Simulation summary

crystal; symmetry; system; method; remark; result
La2Ir4GeAs3; P-4m2, No. 115; Ga atom occupying a Ge lattice site, 1 out of 4; hybrid DFT (HSE06); -; density of states within about 0.4 eV of the Fermi level 0.367 states/eV per atom
Mo-Co-Ag compound Mo6CoAg; Pm-3, No. 200; -; DFT (r2SCAN); -; "density of states within about 0.4 eV of the Fermi level 0.831 states/eV per atom; spin polarisation near the Fermi level -12.86 %; largest spin moment on one atom 1.814 μB"
YFe2Ga2C (yttrium iron gallium carbide); P4/mmm, No. 123; La atom occupying an Y lattice site, 1 out of 4; OFR2; -; density of states within about 0.4 eV of the Fermi level 0.638 states/eV per atom
ScHf3Al8; P3m1; neutral N interstitial, 36-atom cell; DFT (PBEsol); -; density of states within about 0.4 eV of the Fermi level 0.386 states/eV per atom
Fe-Sn compound Fe5Sn; P2/m, No. 10; -; SOGGA; -; "density of states within about 0.4 eV of the Fermi level 0.883 states/eV per atom; spin polarisation near the Fermi level -0.22 %; largest spin moment on one atom 2.446 μB"
Mg2CrRh5B2 (magnesium chromium rhodium boride); P4/mbm, No. 127; C atom occupying a B lattice site, 1 out of 8; DFT (PBEsol); not the ground state; "density of states within about 0.4 eV of the Fermi level 0.513 states/eV per atom; spin polarisation near the Fermi level 49.66 %; net spin moment of the cell 7.481 μB; largest spin moment on one atom 1.953 μB"
Ti-Ta-Ru compound Ti4TaRu; C2/m, No. 12; -; DFT (PBEsol); -; density of states within about 0.4 eV of the Fermi level 1.197 states/eV per atom
CaMg8Rh4; C2/m; neutral Rh interstitial, 26-atom cell; HSEsol; -; density of states within about 0.4 eV of the Fermi level 0.341 states/eV per atom
Sr2LaCu9; C2/m; -; r²SCAN+SOC; -; density of states within about 0.4 eV of the Fermi level 0.504 states/eV per atom
Al3Ga3As2Sb4; C222, No. 21; -; r²SCAN+D3(BJ)-ATM+SOC; -; density of states within about 0.4 eV of the Fermi level 0.341 states/eV per atom
Sr-Ca-Au compound SrCa3Au4; P4/mmm, No. 123; -; DFT (PBEsol); -; density of states within about 0.4 eV of the Fermi level 0.605 states/eV per atom
La2PdCu3As4; C222; -; DFT (PBEsol); -; density of states within about 0.4 eV of the Fermi level 0.307 states/eV per atom